Computed values

OFR2 predicts that zinc-blende GaAs (F-43m) has a compressional wave velocity vp of 5.01 km s⁻¹, a transverse sound velocity vt of 2.91 km s⁻¹ and a Debye characteristic temperature of 338 K. When GaAs (F-43m) is measured, the longitudinal speed of sound is 5.24 km/s, the transverse speed of sound is 3.35 km/s (300 K) and the Debye temperature is 344 K (0 K).